Calculated properties

an O vacancy near the interface of Al2O3 on GaN(0001), 0.8 Å into the amorphous Al2O3 from interface 1, the Ga face, (0001), of GaN against Al2O3; r2SCAN (remark: one site in one model; shallow levels aren't counted; a lower structure may be missing); thermodynamically stable charge state for EF at the GaN valence band maximum 2 e; most stable defect charge when the Fermi energy is at the bottom of the GaN conduction band 0.00 e
gallium dangling bond back-bonded to three nitrogen atoms near the interface of SiO2 with the (1-100) surface of GaN, depth in GaN = 0.7 Å, relative to interface 2; r2SCAN (remark: one site in one model; shallow levels aren't counted); thermodynamically stable charge state for EF at the GaN valence band maximum 1 e; most stable defect charge when the Fermi energy is at the bottom of the GaN conduction band 0.00 e